{"compound": "D019 Ti3Al", "method": "PBEsol+DMFT", "largest lasting moment of a d shell in the paramagnet [μB]": 0.166, "largest instantaneous moment of a d shell [μB]": 1.672, "mass enhancement of the quasiparticles": 1.229}
{"compound": "Ni3Sn", "space_group": "I4/mmm, No. 139", "method": "PBEsol+DMFT", "largest lasting moment of a d shell in the paramagnet [μB]": 0.134, "largest instantaneous moment of a d shell [μB]": 0.981, "mass enhancement of the quasiparticles": 1.516}